We ran PBEsol on Co3NiGeSi3 (space group Pm, no. 6) and found that its electronic density of states near the Fermi level (within about 0.2 eV) is 0.440 states/eV per atom.
We ran PBEsol on ordered CuGa0.5Al0.5Te2 (space group I-4, no. 82) (biaxial ε∥ = -0.5%, (001) plane) and found that its ΔE vs. the undeformed cell is 0.333 meV/atom and its direction-averaged in-plane stress σip (positive for tension) is -0.377 GPa.
We ran HSE06@PBE on berlinite AlPO4 (applied [0001]–[11-20] shear of +2.25%) and found that its theoretical direct band gap is 7.559 eV.
When a sheet of GeBi2Se4 is calculated with r²SCAN (remark: doubtful), the electron affinity χ is 4.79 eV.
When CaTiO3 (space group Pm-3m, no. 221) (with the lattice vectors of PbTiO3) is calculated with MACE-MPA-0 (machine-learned potential) (remark: without LO-TO splitting), the highest Γ-point phonon frequency is 492 cm^-1.
We ran rSCAN on ordered LiTa0.5Nb0.5O3 (space group R-3, no. 148) (under uniaxial strain of -3.6% in the [0001] direction) (remark: doubtful) and found that its average electron effective mass is 0.65 m_e.
When LaMn3Si2 (space group P6/mmm) (spins ferromagnetic) is calculated with WC, the electronic density of states near the Fermi level (within about 0.4 eV) is 0.903 states/eV per atom, the spin polarization around the Fermi energy is -30.04 % and the maximum local spin moment is 1.856 Bohr magnetons.
We ran PBE+U on Na3CrP2O8 (space group C2/c) and found that its maximum local spin moment is 2.920 Bohr magnetons.